Computed values

Q: What does r²SCAN on r²SCAN+rVV10 cells give for amorphous Si3N4 (remark: a learned potential made the glass)?
A: The static dielectric constant is 8.44 and the electronic dielectric constant is 4.11.